Computed values

Task: estimate the HSE06 on r2SCAN+rVV10 geometries result for a free-standing (010) film of 6 cation layers cut from polar orthorhombic (Pca21) ZrO2 (polar axis c, with 2 × (O replaced by NH) on each face per 27 Å² cell) (remark: this method missed its lab check; sensitive to the arrangement of H; the k-mesh can miss a band edge).
Answer: bulk-referenced ionization potential (average of the two surfaces) 6.88 eV

Q: What does one-shot HSE06 on r2SCAN+rVV10 orbitals and geometries give for a free-standing (011) film of 8 cation layers cut from polar orthorhombic (Pca21) HfO2 (polar axis c, with 1 × (O added as a peroxide) on each face per 37 Å² cell) (remark: not checked against measurements; it may have no barrier to the lower form; only metastable; the k-mesh can miss a band edge)?
A: The ionisation energy of the positively polarised face is 6.26 eV, the ionization potential of the negatively polarized surface is 7.45 eV, the electron affinity of the positive polar surface is 1.72 eV, the EA (negative polar face) is 2.91 eV and the computed bandgap energy (counting any surface states) is 4.54 eV.

Task: estimate the one-shot HSE06 on r2SCAN+rVV10 orbitals and geometries result for a freestanding (011̄2)-oriented α-Ga₂O₃ (corundum structure, R3̄c) film 8 cation layers thick (hkl in the 5.0 × 5.0 × 13.4 Å cell setting, 3 H₂O/27 Å² adsorbed on each face) (remark: this method missed its lab check; some molecules are loosely bound and turn easily; sensitive to the arrangement of H; the k-mesh can miss a band edge).
Answer: bulk-referenced ionization potential (average of the two surfaces) 9.09 eV

Task: estimate the one-shot HSE06 on r2SCAN+rVV10 orbitals and geometries result for an m-Hf₀.₅Zr₀.₅O₂ (1̄11) slab in vacuum (P21/c, 5 cation layers) (alternating Hf and Zr planes, bare surfaces) (remark: this method missed its lab check; the k-mesh can miss a band edge).
Answer: bulk-referenced ionization potential (average of the two surfaces) 7.94 eV

Task: estimate the HSE06 on r2SCAN+rVV10 geometries result for a freestanding (112̄0)-oriented α-Al₂O₃ (corundum structure, R3̄c) film 3 cation layers thick (orientation given in the axes of a 4.8 × 4.8 × 13.0 Å cell, both faces clean) (remark: not checked against measurements; it may have no barrier to the lower form; only metastable; the k-mesh can miss a band edge).
Answer: two-surface average ionization energy (IE) 8.00 eV, average electron affinity (EA) of the top and bottom surfaces 3.04 eV and computed bandgap energy (counting any surface states) 4.96 eV

Task: estimate the one-shot HSE06 on r2SCAN+rVV10 orbitals and geometries result for an m-HfO₂ (1̄11) slab in vacuum (P21/c, 6 cation layers) (2 substitutional La (Hf site, second cation layer) and 1 V_O per 44 Å² supercell, clean slab) (remark: not checked against measurements; the k-mesh can miss a band edge).
Answer: ionisation potential of the dopant-side surface 6.76 eV, IE (face away from the dopants) 7.59 eV, electron affinity of the surface near the dopants 2.46 eV, far-side electron affinity 3.29 eV and computed bandgap energy (counting any surface states) 4.30 eV

Task: estimate the r2SCAN+rVV10 result for an isolated TiO₂(101) slab of 4 cation layers cleaved from bulk anatase (I41/amd) (2 by 1 cell, each surface having taken up 2 H₂O for every 39 Å²) (remark: not checked against measurements; sensitive to the arrangement of H; the k-mesh can miss a band edge).
Answer: two-surface average ionization energy (IE) 6.58 eV, average electron affinity (EA) of the top and bottom surfaces 3.92 eV and computed bandgap energy (counting any surface states) 2.65 eV

Task: estimate the one-shot HSE06 on r2SCAN+rVV10 orbitals and geometries result for a free-standing (110) film of 12 cation layers cut from zinc blende (F-43m) AlN (orientation given in the axes of a 4.4 × 4.4 × 4.4 Å cell, both faces clean) (remark: not checked against measurements; the k-mesh can miss a band edge).
Answer: two-surface average ionization energy (IE) 6.49 eV, average electron affinity (EA) of the top and bottom surfaces 2.46 eV and computed bandgap energy (counting any surface states) 4.03 eV

Task: estimate the one-shot HSE06 on r2SCAN+rVV10 orbitals and geometries result for a free-standing (100) film of 8 cation layers cut from rock salt (Fm-3m) MgO (2×2 cell, with 4 H2O taken up on each face per 35 Å² cell) (remark: this method missed its lab check; sensitive to the arrangement of H; the k-mesh can miss a band edge).
Answer: bulk-referenced ionization potential (average of the two surfaces) 5.76 eV

Q: What does one-shot HSE06 on r2SCAN+rVV10 orbitals and geometries give for a free-standing (0001) film of 6 cation layers cut from layered hexagonal (P63/mmc) GaN (orientation given in the axes of a 3.3 × 3.3 × 4.7 Å cell, both faces clean) (remark: not checked against measurements; the k-mesh can miss a band edge)?
A: The two-surface average ionization energy (IE) is 5.83 eV, the average electron affinity (EA) of the top and bottom surfaces is 2.93 eV and the computed bandgap energy (counting any surface states) is 2.89 eV.

Task: estimate the r2SCAN+rVV10 result for a free-standing (001)-cut membrane of rutile-structured SnO₂ (P42/mnm) comprising 7 cationic layers (without adsorbed species) (remark: the same calculation in HSE06 missed its lab check; the k-mesh can miss a band edge).
Answer: bulk-referenced ionization potential (average of the two surfaces) 6.64 eV